Simulation summary

ordered ZnTe0.25S0.25Se0.5 (space group No. 8)
functional: PBE+U
remark: doubtful: it includes the strain energy of another functional's geometry
energy of mixing from Zn2SSe and Zn2TeSe in the Cm structure: 22.34 meV/atom